DFT results

* Cu8Sn3 [C2/m]: DFT (PBEsol) bulk modulus 121 GPa
* AgTi$_{4}$ [R-3m, No. 166]: EAM (force field) bulk modulus 97 GPa
* Pb4ZnS2Se3 [R-3m]: DFT (PBEsol) (remark: doubtful: the cell is unstable against strain in DFT) bulk modulus 60 GPa
* Y$_{4}$AuCd [P4/mmm, No. 123]: MACE-MPA-0 (machine-learned potential) bulk modulus 52 GPa
* Li$_{2}$TiBr$_{6}$ [P-31m, No. 162]: MACE-MPA-0+D3(BJ) (machine-learned potential) bulk modulus 18 GPa
* MgGeAl$_{2}$In$_{2}$O$_{8}$ [Cm, No. 8]: MACE-MPA-0 (machine-learned potential) bulk modulus 129 GPa
* Ba4Au2SbP [P2/m], on the lattice of Ba4Au2AsP: PET-OMat-S+D3(BJ) (machine-learned potential) bulk modulus 30 GPa
* IrRh$_{6}$Cd [P4/mmm, No. 123]: DFT (PBEsol) bulk modulus 259 GPa
* Ti4MoIr3 [I4/mmm], on the lattice of Hf4MoIr3: hybrid DFT (HSE06) bulk modulus 103 GPa
* GaAl$_{4}$N$_{2}$As$_{3}$ [R3m, No. 160]: PET-OMat-S (machine-learned potential) bulk modulus 83 GPa
* HfTiF6 [Fm-3m]: DFT (PBEsol) (remark: doubtful: the cell is unstable against strain in DFT) bulk modulus 87 GPa
* CuCoSe2 [P-4m2]: rVV10 (remark: not the ground state) bulk modulus 31 GPa
* ordered FeSn$_{0.8}$Si$_{0.2}$ [P4/mmm, No. 123]: PET-OMat-S (machine-learned potential) bulk modulus 111 GPa
* ordered Ge$_{0.2}$Si$_{0.8}$C [P3m1, No. 156]: GFN1-xTB (tight binding) bulk modulus 197 GPa
* NaIn$_{2}$Br$_{3}$ [C2/m, No. 12], C2 site ordering, fraction of unlike pairs = 50%: DFT (PBEsol) (remark: doubtful: it relaxed to a cell whose proportions differ from the given one's by over 8%) bulk modulus 19 GPa
* B3Al3As2Sb4 [P3m1]: DFT (PBEsol) bulk modulus 68 GPa